When a free-standing wurtzite (P6_3mc) AlN(11-20) slab with 5 cation layers (unpassivated) is calculated with PBEsol on r2SCAN+rVV10 geometries (remark: not checked against measurements), the surface energy σ (mean of both faces) is 2.45 J/m^2, the relative energy (bulk P63mc wurtzite taken as zero) is 816.4 meV per cation and the abs. face-to-face vacuum-level offset is 0.00 eV.
We ran HSE06 on r2SCAN+rVV10 geometries on a slab model of the tetragonal ZrO2 (112) surface (P42/nmc, free-standing, 7 cation layers) (Miller indices referred to a 3.6 × 3.6 × 5.2 Å cell, clean surface) (remark: not checked against measurements) and found that its surface energy σ (mean of both faces) is 1.54 J/m^2, its energy measured from that of the bulk P21/c monoclinic structure is 602.7 meV per cation, its E(parent bulk) − E(monoclinic P21/c bulk) is 95.3 meV per cation and its abs. face-to-face vacuum-level offset is 0.00 eV.
We ran one-shot HSE06 on r2SCAN+rVV10 orbitals and geometries on a slab model of the tetragonal Hf0.5Zr0.5O2 (112) surface (P42/nmc, free-standing, 8 cation layers) (indexing cell: 3.6 × 3.6 × 5.2 Å, cation order: alternating Hf/Zr planes, H2O coverage: 3 per 37 Å² cell on each face) (remark: the same calculation in r2SCAN+rVV10 missed its lab check; it may have no barrier to the lower form; only metastable) and found that its surface energy σ (mean of both faces, relative to the crystal and free H2O at 0 K) is -0.28 J/m^2.
When a free-standing wurtzite (P6_3mc) GaN(10-10) slab with 6 cation layers (3 adsorbed H2O per face in a 2×1 cell (33 Å²)) is calculated with r2SCAN on r2SCAN+rVV10 geometries (remark: the same calculation in r2SCAN+rVV10 missed its lab check), the surface energy σ (mean of both faces, relative to the crystal and free H2O at 0 K) is -0.93 J/m^2 and the average adsorption energy E_ads per H2O molecule, referenced to the clean slab (negative if favourable) is -1.931 eV.
When an unsupported (111) nanosheet comprising 8 cationic layers of orthorhombic Pca21-HfO2 (polarization along c, 1 OH⁻ adsorbed on the positive surface and 1 H⁺ on the negative surface per 45 Å² cell) is calculated with PBEsol on r2SCAN+rVV10 geometries (remark: not checked against measurements), the surface energy σ (mean of both faces, relative to the crystal and free H2O at 0 K) is 1.00 J/m^2, the formation energy relative to monoclinic P21/c bulk and gas-phase H2O at 0 K is 235.0 meV per cation, the E(parent bulk) − E(monoclinic P21/c bulk) is 60.0 meV per cation and the formation energy per pair of surface charges from the clean film and H2O (negative when energetically favoured) is -2.991 eV.
We ran optB88-vdW//rev-vdW-DF2 on a (201) slab of cubic PdAl (#198) (outer planes as cut: Pd/Pd/Al/Al at depths of 0.0/0.2/0.4/0.7 Å) (remark: not checked against measurements) and found that its surface energy σ is 1.85 J/m^2.
When a (10-11) slab of hexagonal Pd2Si (#189) (outer planes as cut: Si/PdSi/Si/Pd at depths of 0.0/0.5/1.0/1.2 Å) is calculated with rev-vdW-DF2 (remark: not checked against measurements), the surface energy σ (at mid-range chemical potentials) is 1.66 J/m^2, the surface energy σ (Si-poor limit) is 1.95 J/m^2 and the surface energy σ (Si-rich limit) is 1.36 J/m^2.
When a (113) slab of orthorhombic TiSi2 (#70) (outer planes as cut: Ti/Si/Si/Si at depths of 0.0/0.2/0.8/1.0 Å, axes: 4.8 × 8.3 × 8.5 Å) is calculated with RPBE//rev-vdW-DF2 (remark: not checked against measurements), the surface energy σ is 2.09 J/m^2.